Calculations on Fe substituting for B in boron nitride [F-43m] (charge 0, spin 5/2, about Td symmetry, nucleus: B with 4 N at 1.55 to 1.57 Å, 4.44 Å from the atom with the most spin, mean of 12 alike) with r2SCAN on HSE06 geometries yield a ¹¹B nuclear quadrupole coupling eQV_zz/h of -0.10 MHz and a N↑ − N↓ in the atom's Voronoi cell of 0.000 electrons.